[r2SCAN+rVV10] wurtzite AlN (0001) slab model (space group P63mc, 10 cation layers, no substrate), (2×2) surface cell, OH⁻ on the positive face and H⁺ on the negative face, 3 of each added per 33 Å² (remark: not checked against measurements): longitudinal surface stress along the 6.20 Å edge of the surface cell (negative if compressive) = 3.26 N/m, in-plane surface stress normal to the 6.20 Å lattice vector (positive = tensile) = 3.42 N/m, shear surface stress abs(f_12) (axis 1 along the 6.20 Å lattice vector) = 0.29 N/m